crystal, space group, case, method, average volume per atom [Å³ per atom]
NbP, No. 187, -1.5% (0001) biaxial strain, PET-MAD-S 1.6 (machine-learned potential), 16